First-principles data

We ran LDA on orthorhombic AuCuPd₂Ba₄P₄ [Imm2, No. 44] and found that its calculated band gap Eg is 0.0 eV.